Calculated properties

Calculations on Au1 Ge1 Li2 in F-43m with PET-OMat-S (machine-learned potential) yield a heat of formation of -0.5 eV per atom.